Simulation summary

r²SCAN+rVV10 run on Te3Se3(0001) surface (R3) finished: surface energy = 0.29 J/m²
r²SCAN+rVV10 run on Mg4Ag3AuSb4(110) surface (I-4c2) finished: surface energy = 0.70 J/m²
r²SCAN+D4 run on AlGeSe(0001) surface (R-3m) finished: surface energy = 0.10 J/m²
DFT (r2SCAN) run on YMnCo4 (P63mc), (11-22) surface finished: surface energy = 1.91 J/m²